Within DFT-HSE06, isolated yttrium adatom on an unsupported 2H-MoTe₂ monolayer (remark: not checked against measurements) is found to have a binding energy of the free neutral atom to the sheet (positive if bound) of 1.59 eV.
Within r2SCAN molecular dynamics, a recoiling Si atom in Si (space group Fd-3m) (bonded to 4 Si, 144-atom cell at 0 K, kicked about 3° off [100], 52° from pointing at a bonded neighbour, on a line that passes 1.9 Å from the Si atom 1.4 Å ahead) (remark: not checked against measurements; may be too low, as the damage wasn't relaxed; from the kinematics of one head-on collision with a free atom) is found to have a minimum Xe ion energy to give the threshold recoil (for any lasting damage) of 25.8 eV and a minimum electron energy to give the threshold recoil (for any lasting damage) of 165 keV.
Within transition-state theory on rev-vdW-DF2//r2SCAN+rVV10, the reaction [C8H17O3P]H* + Ru(EtCp)2 → [C8H17O3P]Ru(EtCp)* + EtCpH (Ru(EtCp)2 = bis(ethylcyclopentadienyl)ruthenium) at a full inhibitor layer of octylphosphonic acid (bound by OctPO3H2 + OH* → PC8H18O3* + H2O; 0.7 per nm²) on methylated amorphous SiO2 (a model of SiOCH), with 2.8 Si-CH3 and 1.4 OH per nm² (1.45 nm² cell, gas at 10 Pa) (remark: not checked against measurements; one patch of a glass that a learned potential made; the separated products may be too high; the slab may have a lower form; with estimated vibrations) is found to have a Arrhenius activation energy of desorption of the gaseous product (250 °C) of 1.60 eV and a log10 of the rate constant of desorption of the gaseous product in s⁻¹ (250 °C) of 3.8.
Within r2SCAN+rVV10, a free-standing (011) slab of polar orthorhombic (Pca21) ZrO₂ with 4 cation layers (polar direction [001], 1×2 periodicity, 1 O²⁻ relocated per 76 Å² cell (negative face → positive face, by as-cleaved polarity)) (remark: not checked against measurements; the film left that phase as it relaxed, and what it became depends on the search) is found to have a mean bond length of O bound to 2 cations (at the polarization's positive face) of 2.00 Å, a mean Bader charge of O bound to 2 cations (at the polarization's positive face) of -1.22 e, a mean bond length of O bound to 3 cations (at the polarization's positive face) of 2.12 Å and a mean Bader charge of O bound to 3 cations (at the polarization's positive face) of -1.30 e.
Within RPBE//rev-vdW-DF2, the reaction NH3* → NH2* + H* on Al/Co-terminated CoAl(110) is found to have an activation barrier from the adsorbed reactant of 1.08 eV and an energy of the transition state relative to the gas-phase reactant of 0.58 eV.
Within PBE0-D3(BJ)/SMD//B3LYP-D4, the aqueous reaction in which the HO₂⁻ anion oxidizes the germanium–silicon bond of the SiGe model cluster GeHF₂-SiH₃ (1 M etchant, +3 explicit H2O, multi-step oxidation) (remark: this method missed its lab check; ωB97M-V's barriers for Ge and SiGe are far above those from measured etch rates) is found to have a Gibbs energy barrier at 25 °C (largest rise from the reactants or any minimum reached first, even off the path) of 55.1 kJ/mol and a log10 of the Eyring rate per bond in s⁻¹ (25 °C, 1 mol/L of etchant) of 3.1.
Within rev-vdW-DF2, gaseous ZnC9H21NO in the saturated vapor over solid Zn2(C7H16NO)2(Et)2 (C7H16NO has SMILES CN(C)CCC(C)(C)[O-]) (molecular crystal, space group P21/c, 2 formula units per primitive cell) (remark: this method missed its lab check on differences between like compounds; melting and decomposition are ignored; this method overstates metal-organics' vapor pressures, on average over tenfold; this functional's sublimation energies depend on the pseudopotentials) is found to have a mole fraction (at the temperature where the vapor pressure is 1 Torr) of 0.0024.
Within DFT-r2SCAN, monoclinic (P21/c) Hf0.5Zr0.5O2 with Er on 6.25% of the cation sites and compensating vacancies on 1.56% of the O sites (clamped to the polar phase's (001) plane at +2% biaxial strain, in its own lowest orientation, one quasi-random Hf15Zr15Er2O63 cell) (remark: not checked against measurements) is found to have a shortest edge of the pseudocubic cell of 5.167 Å, a middle edge of the pseudocubic cell of 5.173 Å and a longest edge of the pseudocubic cell of 5.382 Å.
Within PBEsol + Boltzmann transport with a constant relaxation time, C15 NaPt₂ (DFT-r2SCAN optimised crystal structure) (remark: the same calculation in r2SCAN missed its lab check on Hall coefficients for a constant mean free path) is found to have an ordinary weak-field Hall coefficient at 295 K (negative if electron-like) of 2.15 ×10⁻¹⁰ m³/C.
Within PBEsol (partly with r2SCAN force constants) + T-matrix, substitutional lanthanum on the carbon site in 3C-carborundum (net charge +3, off-centre La in the optimised geometry) (remark: not checked against measurements; the defect's scattering is probably a little low; a weak resonance can come from the cell's size; from a small supercell, whose images affect the defect strongly) is found to have a resonant phonon-scattering frequency of 2.9 THz.
Within a collision-limit estimate on ωB97M-V//PBE0-D3(BJ), the gas-phase reaction Ir(thd)(CO)2 → Ir(thd)(CO) + CO (thd: 2,2,6,6-tetramethyl-3,5-heptanedionato) (remark: not checked against measurements) is found to have a log10 of an upper bound on the high-pressure rate constant in s⁻¹ (200 °C) of -11.7, a log10 of an upper bound on the high-pressure rate constant in s⁻¹ (300 °C) of -6.4 and a log10 of an upper bound on the high-pressure rate constant in s⁻¹ (400 °C) of -2.7.
Within PBEsol + Landauer transport, N at the Σ11 (113)[1-10] symmetric tilt grain boundary in fcc Cu (interstitial, 4.72 solute atoms per nm²) (remark: the same calculation in r2SCAN missed its lab check on pure metals' clean boundaries; may not be converged) is found to have a specific resistance added to the clean boundary's of 0.694 fΩ m², a specific resistance of 0.759 fΩ m², a mean electron reflection probability of 46.3 % and a Landauer conductance per area of 0.6100 ×10¹⁵ S/m².
Within rev-vdW-DF2, multilayer WS₂ with 6 layers ordered AbA, BcB, CaC, AbA, BcB, CaC from the bottom up (stacking sequence read from the bottom up, capital letters denote anions) (remark: not checked against measurements) is found to have a spacing between the facing atomic planes of layers 1 and 2 (from the bottom) of 3.051 Å, a spacing between the facing atomic planes of layers 2 and 3 (from the bottom) of 3.051 Å, a spacing between the facing atomic planes of layers 3 and 4 (from the bottom) of 3.050 Å, a spacing between the facing atomic planes of layers 4 and 5 (from the bottom) of 3.051 Å and a spacing between the facing atomic planes of layers 5 and 6 (from the bottom) of 3.052 Å.
Within RPBE//rev-vdW-DF2, the reaction (Cp)* → CHCHCHCHCH* on Ni/Si-terminated NiSi(111) is found to have an activation barrier from the adsorbed reactant of 1.68 eV.
Within r2SCAN + Boltzmann transport with a constant mean free path, cubic Al₂LiPd (space group Fm-3m, cubic) (DFT-r2SCAN optimised crystal structure) (remark: this method missed its lab check) is found to have an apparent carrier density from the size of the mean Hall coefficient at 295 K of 2.70 ×10²² cm⁻³ and a Hall mobility at 295 K per nm of mean free path of 2.14 cm²/(V s).
the gas-phase reaction SiPh(OMe)3 + NH3 → SiPh(NH2)(OMe)2 + MeOH was studied in ωB97M-V//PBE0-D3(BJ) (remark: not checked against measurements), where its reaction enthalpy at 298 K equals 46.2 kJ/mol, its Gibbs energy of reaction at 298 K and 1 bar equals 38 kJ/mol, its Gibbs energy of reaction at 500 K and 1 bar equals 31 kJ/mol and its Gibbs energy of reaction at 700 K and 1 bar equals 24 kJ/mol.